Simulation summary

At the r2SCAN meta-GGA level, AlNi₉Si₂ (space group #123) shows a nearest neighbours (Ni–Si) of 2.42 Å, a nearest neighbours (Ni–Ni) of 2.44 Å and a nearest neighbours (Ni–Al) of 2.46 Å.

At the r2SCAN meta-GGA level, InPd₂Mg₂Sc₅ (space group #127) shows a nearest neighbours (Sc–Pd) of 2.66 Å, a nearest neighbours (Sc–In) of 3.01 Å and a nearest neighbours (Mg–Pd) of 3.20 Å.

At the r2SCAN+U level, InVP₂O₈ (space group #12) shows a nearest neighbours (P–O) of 1.52 Å, a nearest neighbours (V–O) of 1.92 Å and a nearest neighbours (In–O) of 2.09 Å.

According to r2SCAN+rVV10, BiGdTe₃ (space group #160) has a nearest neighbours (Gd–Te) of 3.02 Å and a nearest neighbours (Bi–Te) of 3.04 Å.

At the r2SCAN meta-GGA level, Ga₅InBa₁₂ (space group #12) shows a nearest neighbours (Ga–Ga) of 2.43 Å, a nearest neighbours (Ba–Ga) of 3.34 Å and a nearest neighbours (Ba–In) of 3.61 Å.

At the r2SCAN+rVV10 level, UHg₂Ag₂S₆ (space group #12) shows a nearest neighbours (Hg–S) of 2.39 Å, a nearest neighbours (U–S) of 2.49 Å and a nearest neighbours (Ag–S) of 2.60 Å.

According to r2SCAN meta-GGA, ordered Hf₀.₅Zr₀.₅Cr₂ (space group #22) has a nearest neighbours (Cr–Cr) of 2.53 Å, a nearest neighbours (Hf–Cr) of 2.96 Å and a nearest neighbours (Zr–Cr) of 2.96 Å.

At the r2SCAN+U level, Ce4UO10 (space group I4/m) shows a nearest neighbours (U–O) of 2.29 Å and a nearest neighbours (Ce–O) of 2.35 Å.

According to r2SCAN meta-GGA, La2Cu2Sn3 (space group Cmcm) has a nearest neighbours (Cu–Cu) of 2.59 Å, a nearest neighbours (Cu–Sn) of 2.64 Å, a nearest neighbours (La–Cu) of 3.12 Å and a nearest neighbours (La–Sn) of 3.26 Å.

At the r2SCAN+rVV10 level, C₁₅H₁₅MnN₄O₅ (space group #2) shows a nearest neighbours (C–H) of 1.08 Å, a nearest neighbours (C–O) of 1.15 Å, a nearest neighbours (C–N) of 1.34 Å and a nearest neighbours (Mn–C) of 1.76 Å.

At the r2SCAN+U level, V₃P₄O₁₆ (space group #14) shows a nearest neighbours (P–O) of 1.51 Å and a nearest neighbours (V–O) of 1.79 Å.

According to r2SCAN meta-GGA, TiNb4Rh5 (space group P4/mmm) has a nearest neighbours (Ti–Rh) of 2.60 Å and a nearest neighbours (Nb–Rh) of 2.78 Å.

According to r2SCAN+rVV10, C26H20Eu2N4O18 (space group P-1) has a nearest neighbours (H–O) of 0.98 Å, a nearest neighbours (H–C) of 1.08 Å, a nearest neighbours (C–O) of 1.25 Å, a nearest neighbours (N–O) of 1.30 Å, a nearest neighbours (C–C) of 1.38 Å and a nearest neighbours (Eu–O) of 2.36 Å.

According to r2SCAN+rVV10, ordered Ba₀.₇₅Ca₀.₂₅Te (space group #13) has a nearest neighbours (Ca–Te) of 3.29 Å and a nearest neighbours (Ba–Te) of 3.41 Å.

According to r2SCAN meta-GGA, Ag4SF4 (space group C2/m) has a nearest neighbours (Ag–F) of 2.19 Å and a nearest neighbours (Ag–S) of 2.44 Å.

According to r2SCAN meta-GGA, Zr12AlSn3 (space group P4/mmm) has a nearest neighbours (Zr–Al) of 3.09 Å, a nearest neighbours (Zr–Zr) of 3.09 Å and a nearest neighbours (Zr–Sn) of 3.14 Å.